Calculated properties

| compound | space group | system | method | remark | result | expt. |
|---|---|---|---|---|---|---|
| CoNi3GeSi3 | Pm, monoclinic | +3% biaxial strain parallel to (010), zero out-of-plane strain | r2SCAN | - | density of states within about 0.2 eV of the Fermi level 0.298 states/eV per atom; energy relative to the unstrained cell 24.01 meV/atom; mean in-plane stress, positive in tension 9.889 GPa | - |
| Mo3Pd | Pm-3m, cubic | at the lattice parameters of Mo3Ni | PBEsol | - | density of states within about 0.2 eV of the Fermi level 0.765 states/eV per atom; shear modulus (Hill average) 133.6 GPa; Young's modulus (Hill average) 355.9 GPa; elastic constant C11 445.5 GPa; elastic constant C12 308.8 GPa; elastic constant C44 208.6 GPa | - |
| AlCu | P-6m2, hexagonal | +1% strain applied along the [1-100] axis | r2SCAN | - | density of states within about 0.2 eV of the Fermi level 0.224 states/eV per atom; mean Fermi velocity 8.510 10⁵ m/s; energy relative to the unstrained cell 0.478 meV/atom; uniaxial stress, positive in tension 1.169 GPa | - |
| La2Co3 | Cmce, orthorhombic | ε_biax = -1% in the (001) plane | PBEsol | - | density of states within about 0.2 eV of the Fermi level 0.943 states/eV per atom; spin polarisation near the Fermi level -30.34 %; energy relative to the unstrained cell 0.736 meV/atom; mean in-plane stress, positive in tension -0.754 GPa | - |
| fcc nickel | - | - | WC | - | density of states within about 0.2 eV of the Fermi level 1.621 states/eV per atom; mean Fermi velocity 2.965 10⁵ m/s; spin polarisation near the Fermi level -79.47 %; shear modulus (Hill average) 107.3 GPa; Young's modulus (Hill average) 278.2 GPa; elastic constant C11 318.1 GPa | shear modulus 73 GPa (approximate, depends on sample preparation), Young's modulus 207 GPa, C11 246.5 GPa (cubic, single crystal, 298 K) |
| Nb6InGa | Pm-3, cubic | - | PBE | - | density of states within about 0.2 eV of the Fermi level 1.422 states/eV per atom | - |
| RuNiAl3 | I4mm, tetragonal | at 2.5 GPa | PW91 | - | density of states within about 0.2 eV of the Fermi level 0.316 states/eV per atom | - |
| PbSnBi2 | P3m1 | -0.75% biaxial strain in the (0001) plane | MS2 | - | density of states within about 0.2 eV of the Fermi level 0.305 states/eV per atom | - |
| LaAuAl | P6_3/mmc, hexagonal | - | PBEsol | - | density of states within about 0.2 eV of the Fermi level 1.033 states/eV per atom | - |
| YBaCuCrO5 | P4mm | - | PBEsol | - | density of states within about 0.2 eV of the Fermi level 0.303 states/eV per atom; spin polarisation near the Fermi level 79.02 %; largest spin moment on one atom 2.473 μB | - |
| BaZrAu4Al4 | P4mm, tetragonal | at 6 GPa | PBE | - | density of states within about 0.2 eV of the Fermi level 0.502 states/eV per atom | - |
| AuGa3 | Pm-3n, cubic | at 5 GPa | r2SCAN | doubtful | density of states within about 0.2 eV of the Fermi level 0.367 states/eV per atom | - |
| AuGaTe2 | P3m1, trigonal | ε_biax = -1% in the (0001) plane | optB88-vdW | - | density of states within about 0.2 eV of the Fermi level 0.380 states/eV per atom; energy relative to the unstrained cell 1.872 meV/atom; mean in-plane stress, positive in tension -0.802 GPa | - |
| epsilon-Cu3Sn | Pmmn, orthorhombic | +3.6% biaxial strain parallel to (001), zero out-of-plane strain | PBE+D3(BJ) | - | density of states within about 0.2 eV of the Fermi level 0.273 states/eV per atom | - |
| Si3CGe2 | P3m1, trigonal | - | r2SCAN | - | density of states within about 0.2 eV of the Fermi level 0.104 states/eV per atom | - |
| PtAgCuIn | Pmmm, orthorhombic | - | vdW-DF-cx | - | density of states within about 0.2 eV of the Fermi level 0.374 states/eV per atom; mean Fermi velocity 7.947 10⁵ m/s | - |